First-principles data

Within MACE-MPA-0 (machine-learned potential), Mg7S5Se2 (R-3m, rhombohedral) (biaxial ε∥ = -1.6%, (0001) plane) is found to have a strain energy of 4.797 meV/atom and a direction-averaged in-plane stress σip (positive for tension) of -2.667 GPa. 27H-silicon carbide (P3m1, trigonal) (biaxial ε∥ = +1%, (0001) plane) was studied in r2SCAN+D3(BJ)-ATM, where its strain energy equals 3.963 meV/atom and its direction-averaged in-plane stress σip (positive for tension) equals 6.070 GPa. Within PET-OMat-S (machine-learned potential), TbPtC2 (Amm2) (+2% uniaxial strain along [100]) is found to have a strain energy of 2.617 meV/atom and a uniaxial normal stress (compression negative) of 2.948 GPa. Within rigid-ion Morse (force field), TiZrO4 (C2/m, monoclinic) (-3% [001] uniaxial strain) is found to have a strain energy of 7.683 meV/atom and a uniaxial normal stress (compression negative) of -6.124 GPa. germanium dioxide (C2/m, monoclinic) (+0.5% [001] uniaxial strain) was studied in SevenNet-0 (machine-learned potential), where its strain energy equals 0.040 meV/atom and its uniaxial normal stress (compression negative) equals 0.118 GPa. Hg5Se4Te (P3m1, trigonal) (-1.5% [0001] uniaxial strain) was studied in PBEsol, where its strain energy equals 1.265 meV/atom and its uniaxial normal stress (compression negative) equals -0.877 GPa. CsNaMgPb (Ama2, orthorhombic) (-1.5% [001] uniaxial strain) was studied in PBEsol, where its strain energy equals 0.709 meV/atom and its uniaxial normal stress (compression negative) equals -0.352 GPa. Mn3Pt4Ni4 (Immm, orthorhombic) (biaxial ε∥ = -0.75%, (001) plane) was studied in SevenNet-l3i5 (machine-learned potential) (remark: not the ground state; doubtful: it relaxed to a cell whose proportions differ from the given one's by over 8%), where its strain energy equals 1.160 meV/atom and its direction-averaged in-plane stress σip (positive for tension) equals -1.851 GPa. Within PET-MAD-S 1.6+D3(BJ) (machine-learned potential), Sr8SnPbO12 (R-3, rhombohedral) (+1% [11-20] uniaxial strain) is found to have a strain energy of 0.509 meV/atom and a uniaxial normal stress (compression negative) of 1.043 GPa. Within PBEsol, Zr2AgNi3In2 (P-4m2, tetragonal) (-3% [001] uniaxial strain) (remark: doubtful) is found to have a strain energy of 2.585 meV/atom. rock-salt lead telluride (Fm-3m, cubic) ([110]–[001] shear strain: +1.2%) was studied in GFN1-xTB (tight binding), where its strain energy equals 0.213 meV/atom and its shear stress equals 0.172 GPa. La2Pt8NiPd (P6/mmm, hexagonal) (biaxial ε∥ = -1%, (10-10) plane) was studied in PET-OMAD-S (machine-learned potential), where its strain energy equals 3.138 meV/atom and its direction-averaged in-plane stress σip (positive for tension) equals -2.825 GPa. B-tantalum pentoxide (C2/c, monoclinic) (under uniaxial strain of +2.25% in the [100] direction, other dimensions fixed) was studied in TM, where its strain energy equals 5.173 meV/atom and its uniaxial normal stress (compression negative) equals 6.591 GPa. Mg2Hg4SSe5 (P3m1, trigonal) (biaxial ε∥ = -1%, (0001) plane) was studied in r2SCAN, where its strain energy equals 1.500 meV/atom and its direction-averaged in-plane stress σip (positive for tension) equals -0.837 GPa. Within EAM (force field), PdAu4Ag3 (I4/mmm, tetragonal) (biaxial ε∥ = +1.2%, (001) plane) is found to have a strain energy of 1.507 meV/atom and a direction-averaged in-plane stress σip (positive for tension) of 1.171 GPa. AgZnIn2 (R-3m, rhombohedral) (+2.4% biaxial strain parallel to (0001), zero out-of-plane strain) was studied in HSE06, where its strain energy equals 8.778 meV/atom and its direction-averaged in-plane stress σip (positive for tension) equals 2.514 GPa.